{"compound": "Ag8Re", "space_group": "No. 139", "method": "MACE-MPA-0 (machine-learned potential)", "ΔE_f [eV atom⁻¹]": 0.39}
{"compound": "Al4BNSb4", "space_group": "No. 160", "method": "PBEsol+D3(BJ)", "remark": "doubtful: it includes the strain energy of another functional's geometry", "ΔE_f [eV atom⁻¹]": 0.18}
{"compound": "Pt3CuAl2", "space_group": "P4/mmm", "method": "HSE06", "ΔE_f [eV atom⁻¹]": -0.93}
{"compound": "CoNiW2P4", "space_group": "P-3m1", "method": "SevenNet-l3i5 (machine-learned potential)", "ΔE_f [eV atom⁻¹]": -0.53}
{"compound": "AgSb", "space_group": "No. 38", "method": "PBEsol", "ΔE_f [eV atom⁻¹]": 0.17}
{"compound": "AlTi2", "space_group": "No. 189", "method": "LDA", "ΔE_f [eV atom⁻¹]": -0.25}
{"compound": "GeOs4Si3", "space_group": "No. 146", "method": "PBEsol", "ΔE_f [eV atom⁻¹]": -0.28}
{"compound": "Y2CuGe", "space_group": "Amm2", "method": "PBEsol", "ΔE_f [eV atom⁻¹]": -0.62}